Relaxed structures from a DFT study of S on O's site next to interstitial F in HfO2 (P21/c); on the O site with 3 Hf at a mean 2.08 Å

They can include metastable forms, forms that only their symmetry keeps from distorting, and reference structures, such as a clean host or a free molecule. Many lattices were held, and may come from another functional. Learned potentials proposed many of the starting structures, and made any amorphous part.

A supercell with the defect (1 F, 48 Hf, 95 O and 1 S atoms, net moment 1 μB), relaxed in HSE06:
145
Lattice="-4.2489 10.3633 -5.2169 4.2489 10.3633 5.2169 11.0918 -5.1816 -5.2374" pbc="T T T"
Hf 7.787 5.404 -8.992
O 6.169 6.501 -7.942
O 6.659 3.852 -7.75
O 6.677 9.021 -7.72
O 8.469 0.875 -7.06
O 3.361 6.04 -7.025
O 8.468 5.996 -7.032
O 8.473 11.239 -7.018
Hf 5.095 4.964 -6.764
Hf 5.11 10.136 -6.738
Hf 7.315 2.391 -6.343
Hf 2.202 7.545 -6.304
Hf 7.322 7.53 -6.332
O 9.052 3.449 -6.059
O -1.109 8.516 -6.064
O 9.002 -1.709 -6.019
O 3.913 3.45 -6.034
O 3.919 8.626 -6.036
O 9.039 8.622 -6.045
O 5.777 1.268 -5.387
O 10.856 1.264 -5.352
O 0.597 11.622 -5.354
O 10.864 11.616 -5.352
O 10.751 -3.905 -5.314
O 0.642 6.402 -5.326
O 5.737 6.433 -5.339
O 10.866 6.435 -5.346
O 5.743 11.62 -5.334
O 6.245 3.928 -5.127
O 1.12 9.111 -5.108
O 6.227 9.095 -5.118
O 8.09 1.712 -4.463
O 2.912 6.939 -4.414
O 8.055 6.889 -4.438
O 2.925 12.083 -4.433
O 8.049 12.079 -4.445
Hf 4.687 2.799 -4.164
Hf 9.78 2.812 -4.159
Hf 4.654 7.985 -4.15
O -2.308 12.322 -4.202
Hf 4.642 13.169 -4.154
Hf 9.757 13.175 -4.151
Hf 9.745 -2.398 -4.11
Hf -0.448 7.967 -4.137
Hf 9.765 7.981 -4.15
Hf -0.479 13.22 -4.088
Hf 6.944 0.214 -3.737
Hf 11.988 0.224 -3.687
Hf 1.777 5.396 -3.697
Hf 6.873 5.396 -3.708
Hf 11.996 5.396 -3.703
Hf 1.746 10.59 -3.705
Hf 6.878 10.577 -3.721
Hf 11.979 10.58 -3.719
Hf 6.861 15.762 -3.7
O 3.542 4.422 -3.496
O -1.596 9.518 -3.456
O 8.616 -0.887 -3.393
O 8.591 4.306 -3.428
O 3.476 9.505 -3.434
O 8.589 9.477 -3.428
O 3.473 14.668 -3.414
O 8.577 14.672 -3.422
O 5.525 1.305 -2.792
O 10.419 11.699 -2.757
O 10.432 1.341 -2.735
O 0.185 6.517 -2.721
O 5.32 6.526 -2.727
O 10.426 6.516 -2.736
O 0.19 11.705 -2.72
O 5.301 11.701 -2.737
O 5.297 16.878 -2.727
O 5.763 -1.34 -2.494
O 5.784 3.845 -2.502
O 0.626 3.854 -2.462
O 10.903 3.855 -2.514
O 0.681 9.03 -2.503
O 5.782 9.031 -2.513
O 10.892 9.032 -2.503
O 0.678 14.21 -2.486
O 5.778 14.213 -2.508
S 3.087 1.879 -2.409
O 7.632 11.256 -1.884
O 7.686 0.868 -1.8
O 2.503 6.069 -1.825
O 7.629 6.065 -1.827
O 12.735 6.056 -1.818
O 2.499 11.241 -1.821
O 2.487 16.378 -1.802
Hf 4.198 10.139 -1.564
Hf 4.244 -0.28 -1.521
Hf -0.924 4.984 -1.52
Hf 4.216 4.977 -1.538
Hf 9.337 4.968 -1.543
Hf -0.888 10.152 -1.529
Hf 9.332 10.16 -1.544
Hf -0.896 15.339 -1.502
Hf 4.213 15.32 -1.526
Hf 6.463 2.355 -1.116
Hf 11.55 2.382 -1.096
Hf 6.445 7.549 -1.106
Hf 1.316 7.558 -1.096
Hf 11.55 7.56 -1.091
Hf 1.333 12.738 -1.073
Hf 6.44 12.733 -1.137
Hf 1.341 17.912 -1.088
Hf 1.207 2.451 -0.943
O 8.159 3.468 -0.816
O 13.257 3.469 -0.827
O 3.037 8.641 -0.812
O 8.126 8.686 -0.778
O 3.062 13.813 -0.786
F 1.935 0.346 -0.742
O 2.942 3.626 -0.654
O 4.871 6.439 -0.129
O 9.966 6.447 -0.123
O 4.876 11.603 -0.12
O 5.349 3.922 0.101
O 10.46 3.932 0.101
O 0.185 3.956 0.138
O 0.252 9.113 0.114
O 5.332 9.085 0.072
O 10.448 9.107 0.11
O 5.381 14.242 0.135
O 0.245 14.28 0.124
O 0.2 19.435 0.109
O 7.294 11.868 0.605
O 2.053 6.914 0.804
O 7.175 6.899 0.791
O 12.261 6.917 0.808
O 2.087 12.074 0.808
O 2.066 17.275 0.807
Hf 3.763 7.961 1.074
Hf 8.883 7.996 1.084
Hf 3.792 13.171 1.107
Hf 5.914 10.498 1.434
Hf 6.006 5.388 1.515
O 2.65 4.402 1.845
O 2.629 9.494 1.809
O 2.602 14.67 1.803
O 7.642 9.467 1.884
O 4.451 6.521 2.495
O 4.488 11.653 2.522
O 4.935 9.016 2.691
Hf 3.364 10.142 3.704
